Calculated properties

When ReB2 (space group R-3m) (-0.8% biaxial strain in the (10-10) plane) is calculated with r2SCAN meta-GGA, the density of electronic states g(E) within roughly 0.2 eV on either side of the Fermi level is 0.260 states/eV per atom, the energy relative to the unstrained structure is 2.662 meV atom⁻¹ and the mean biaxial stress (tension positive) is -6.072 GPa.
When niobium tungsten molybdenum carbide (NbW₃MoC₅) (space group P3m1) is calculated with DFT (PBEsol), the ΔEf is -0.24 eV per atom.
We ran r2SCAN meta-GGA on InAl2GaPSb3 (space group Cm) and found that its mean nearest-neighbour (NN) distance of gallium for a coordination number of 4 is 2.606 Å and its mean nearest-neighbour (NN) distance of aluminum for a coordination number of 4 is 2.609 Å.
We ran r2SCAN meta-GGA on HfIr₇ intermetallic (space group Fm3̄m) and found that its room-temperature resistivity is 9.3 μΩ·cm.
When CaZrCo2 (space group P4/mmm) is calculated with DFT (PBEsol), the total magnetic moment per atom is 0.09 μ_B/atom.
When CaSrSeTe (space group R3m) is calculated with SCAN+rVV10, the calculated energy gap is 2.01 eV.
We ran r2SCAN meta-GGA on WSe3 (space group Im-3) and found that its atomic volume is 22.4 Å3/atom.
When cesium rubidium lanthanum iodide (CsRb₂LaI₆) (space group R3) is calculated with rev-vdW-DF2, the ΔEf is -1.83 eV per atom.
When beryllium zinc telluride (BeZnTe₂) (space group P3m1) is calculated with DFT (PBEsol), the electron band mass is 0.34 m0.
When Mg₂SnS₃O (space group Cm) (shear strain of +3.6% between the [001] and [010] directions) is calculated with MS1, the calculated Eg^dir is 0.872 eV.
When Ba₃SeTe₂ (space group Immm) is calculated with rev-vdW-DF2, the calculated energy gap is 1.56 eV.
When BaPdZn₂ intermetallic (space group R3m) is calculated with DFT (PBEsol), the K0 is 52 GPa.